Crystal	Space group	System	Theory	Remark	Surface energy [J/m²]
Nb4Ir5Zn intermetallic	P4/mmm	(101) surface plane, t_film = 8.5 Å	HSE	doubtful: it includes the strain energy of another functional's geometry	2.87
scandium germanide Sc2Ge	P4/nmm	(100) surface plane, t_film = 10.1 Å	HSE03	doubtful: it includes the strain energy of another functional's geometry	1.37
tin phosphide Sn3P4	R-3m	(11-20) surface plane, t_film = 8.2 Å	r²SCAN+D3(BJ)-ATM	-	0.61
Y3PtPd2In3	P-62m	(10-10) surface, 19.7 Å film	MACE-MPA-0 (machine-learned potential)	-	1.11
tantalum vanadium silicide Ta2VSi2	P4/mbm	(100) surface plane, t_film = 9.7 Å	r²SCAN	-	2.77
Mg7In2	P-31m	(10-10) surface, 9.5 Å film	HSE	doubtful: it includes the strain energy of another functional's geometry	0.65
TiTaCo2 intermetallic	P4/mmm	(110) surface plane, t_film = 4.0 Å	HSEsol	doubtful: it includes the strain energy of another functional's geometry	2.65
potassium barium antimonide KBaSb	P63/mmc	(11-20) surface plane, t_film = 8.9 Å	MS2	doubtful: it includes the strain energy of another functional's geometry	0.46
zirconium titanium carbide ZrTi2C3	I4/mmm	(110) surface plane, t_film = 8.9 Å	BEEF-vdW	doubtful: it includes the strain energy of another functional's geometry	1.56
CoNi2Zn	R-3m	(11-20) surface, 3.8 Å film	MACE-MPA-0 (machine-learned potential)	-	1.96
magnesium lanthanum niobium oxide MgLa2NbO6	R-3	(11-20) surface plane, t_film = 5.7 Å	r²SCAN+rVV10	doubtful: it includes the strain energy of another functional's geometry	1.29
VCo4Al5 intermetallic	P4/mmm	(110) surface plane, t_film = 7.9 Å	r²SCAN	-	2.36
Mo2PtPd6	C2/m	(100) surface, 11.0 Å film	EAM (force field)	-	1.55
BaPd2Ga intermetallic	P63/mmc	(10-10) surface plane, t_film = 3.8 Å	r²SCAN+SOC	-	1.15
Pd2AuSn4 intermetallic	R-3m	(10-11) surface plane, t_film = 11.2 Å	optB86b-vdW	doubtful: it includes the strain energy of another functional's geometry	0.82
alpha-PbO2-type tin dioxide(110) surface	Pbcn	t_film = 7.3 Å	MACE-MPA-0 (machine-learned potential)	-	1.20
Ba2TeH2(100) surface	I4/mmm	t_film = 13.0 Å	r²SCAN	-	0.79
scandium gallium nitride Sc5GaN6	C2/m	(010) surface plane, t_film = 9.4 Å	LDA	doubtful: it includes the strain energy of another functional's geometry	2.83
LaYGeSe(11-20) surface	R3m	t_film = 8.4 Å	LDA	doubtful: it includes the strain energy of another functional's geometry	1.26
ordered Ga0.4Al0.6As0.2Sb0.8(010) surface	Cm	t_film = 8.6 Å	r²SCAN	-	0.62
titanium vanadium carbide Ti2V3C4	C2/m	(001) surface plane, t_film = 6.3 Å	HSE	doubtful: it includes the strain energy of another functional's geometry	2.44
MgCd2HgTe4	R3m	(11-20) surface, 6.9 Å film	HSE	-	0.25
Mg3Bi2	R-3c	(0001) surface, 14.3 Å film	HSE	doubtful: it includes the strain energy of another functional's geometry	0.34
hafnium silicide Hf3Si	I4/mmm	(100) surface plane, t_film = 6.2 Å	r²SCAN	-	1.78